First-principles data

formula, system, theory, remark, conduction band minimum relative to the vacuum above (at Γ) [eV], share of the conduction band minimum on layer 1 from the bottom [%], share of the conduction band minimum on layer 2 from the bottom [%]
antiparallel-stacked MgBr2 bilayer in the AbC AcB configuration, "sites lettered from the bottom, anions in capitals", r2SCAN+rVV10, not checked against measurements; the conduction edge is a shallow state that may depend on the vacuum's width, -2.201, 51, 49